Calculated properties

DFT (r2SCAN) predicts that the titanium gallium silicide Ti4GaSi (P4/mcc) has a perceptual lightness L* of 78, an a* (CIELAB colour) of 1, a b* value of 4 and a C* of 4. DFT (r2SCAN) gives intermetallic Sc4Rh3Pt (R-3m) a perceptual lightness L* of 72, an a* (CIELAB colour) of 9, a b* value of 20 and a C* of 22. DFT (r2SCAN) gives the manganese gold sulfide Mn2AuS4 (Fd-3m) a perceptual lightness L* of 67, an a* (CIELAB colour) of -4, a b* value of 3 and a C* of 5. DFT (r2SCAN) predicts that intermetallic ScTaPt4 (C2/m) has a perceptual lightness L* of 75, an a* (CIELAB colour) of -1, a b* value of -1 and a C* of 1. DFT (r2SCAN) gives C15 NbCo2 (Fd-3m) a perceptual lightness L* of 80, an a* (CIELAB colour) of 4, a b* value of 0.00 and a C* of 4. r2SCAN+rVV10 predicts that CNbSe2V (P3m1) has a perceptual lightness L* of 72, an a* (CIELAB colour) of 2, a b* value of -1 and a C* of 2. DFT (r2SCAN) gives TiFeCoSn (F-43m) a perceptual lightness L* of 75, an a* (CIELAB colour) of 1, a b* value of -5 and a C* of 5. DFT (r2SCAN) predicts that intermetallic CoRh3 (Imm2) has a perceptual lightness L* of 88, an a* (CIELAB colour) of 0.00, a b* value of 1 and a C* of 1.